Within PBEsol at r2SCAN's lattice, the N-Ti pair (NO–TiIn) in cubic In$_2$O$_3$ (charge 0, C1 symmetry, local vibrational mode: the 2nd highest of 3, mostly of atoms other than the defect's N, in a phonon gap) (remark: its lab check passed, but had no case like this; the structure may be metastable in r2SCAN) is found to have a harmonic wavenumber of 268 1/cm. The In-Zr pair (InHf–ZrHf) in monoclinic HfO$_2$ [P2$_1$/c, #14] (charge +1, spin 1, about C1 symmetry, nucleus: O with 3 Hf at 2.10 to 2.15 Å and 1 O at 2.32 Å, 5.05 Å from the atom with the most spin) was studied in r2SCAN on HSE06 geometries, where its ¹⁷O nuclear quadrupole coupling e²Qq/h equals -5.00 MHz and its Voronoi spin population of the atom equals 0.325 electrons. An ordered monolayer of the phosphonic acid C6H2F5O3P (R-PO(OH)2 → RPO3H* + ½ H2, R = pentafluorophenyl) on adsorbate-free Cu(100) surface (3.16 molecules per nm², 2 per cell) was studied in rev-vdW-DF2 (remark: not checked against measurements), where its energy of reaction per attached molecule starting from the unfunctionalised substrate and the gas (negative if downhill) equals -1.95 eV, its area-normalized reaction energy with respect to the uncoated substrate and the vapor (negative values favorable) equals -6.2 eV/nm² and its bare-substrate work function equals 4.81 eV. A Zn atom (bonded to 4 O; to 5 O without the defect; 2.60 Å from the defect) at interstitial H (charge +1; as a hydroxyl; nearest metals In at 2.5 Å, In at 2.6 Å, Zn at 2.6 Å, In at 2.7 Å and Zn at 2.7 Å) in amorphous 5:1:3 indium-gallium-zinc oxide was studied in HSE06 on r2SCAN geometries (remark: such values missed their lab check; a learned potential made the glass), where its QCC C_Q for Zn-67 equals 12.6 MHz. Within r2SCAN with semicore states, an O atom (bonded to 3 Ga at 1.82 to 2.03 Å) in gallium zinc oxide (amorphous, 2 Ga per 1 Zn) (defect-free, quenched sample 3) (remark: such values missed their lab check; a learned potential made the glass; the sign means little, as η is near 1) is found to have a nuclear quadrupole coupling constant C_Q of ¹⁷O of 3.76 MHz. Within HSE06 on r2SCAN geometries, a Ga atom (neighbours O at 1.86, 1.89, 1.98 and 2.07 Å; H at 1.65 Å; nearest metal Zn at 3.01 Å; 1.65 Å from the defect) at an O vacancy with one H 3.3 Å away (charge -1; as H on metal; the missing O was bonded to 2 Ga and 1 Zn; the metals nearest to the vacant site are In at 1.5 Å, Ga at 1.8 Å, Zn at 2.1 Å, In at 3.2 Å and Ga at 3.3 Å) in amorphous 1:2:1 indium-gallium-zinc oxide (remark: such values missed their lab check; a learned potential made the glass; metals trap two of the electrons, and in HSE06 such forms are almost never as stable as charge +1) is found to have a quadrupole interaction constant C_Q of the ⁷¹Ga nucleus of -20.0 MHz and an electric field gradient asymmetry parameter of 0.63. The nearest metal to an H on metal at an O vacancy holding two H (charge 0) in indium zinc oxide (amorphous, 1 In per 3 Zn) was studied in LAK ΔSCF on r2SCAN geometries (remark: not checked against measurements; a learned potential made the glass; some sites include a lasting rearrangement of the glass), where its Zn 2p core-level shift (CLS) averaged over 11 Zn sites and referenced to the mean Zn binding energy in the defect-free film equals 0.14 eV, its Zn 2p BE shift vs. the defect-free film's Zn mean (lowest of 11 Zn sites) equals -0.37 eV, its maximum ΔE$_B$(Zn 2p) over 11 Zn-occupied sites, referenced to the mean for Zn in the defect-free film equals 0.47 eV and its 1σ of the Zn 2p CLS (N = 11 sites with Zn as that atom) equals 0.22 eV. A surface S atom (bonded to H and Zn; accepting an H bond from O, donating an H bond to S; 0.1 Å above the adsorbate-free surface's top heavy atom) beside reacted O3 (split into HO2 (with H from the slab, on S) and HOS (with SH from the slab, on Zn)) on sphalerite-type ZnS(110) with one H$_2$S for each top-layer Zn, one third of them dissociated into SH and H (coverage 0.82 per nm²) was studied in r2SCAN on r2SCAN+rVV10 geometries (remark: the surface is metastable, as it has a lower form; other products may be lower), where its Q$_{Bader}$ of S (ground state) equals -0.51 e and its net Bader charge of the core-ionized sulfur atom, core-hole charge included equals -0.32 e.